{"formula": "Ta₃Mo₈", "sg": "C2/m", "xc": "r2SCAN+rVV10", "calculated band gap [eV]": 0.00}
{"formula": "In₂Ga₃PSb₄", "sg": "R3m", "xc": "r2SCAN+rVV10+SOC", "calculated band gap [eV]": 0.00}
{"formula": "Ge₅S₂Se₂Te(112̄0) slab", "sg": "R3m", "case": "5.9 Å thick", "xc": "GGA-PBEsol", "calculated band gap [eV]": 0.55}
{"formula": "SnZnO₂(001) slab", "sg": "P1̄", "case": "4.4 Å thick", "xc": "HSE", "calculated band gap [eV]": 3.19}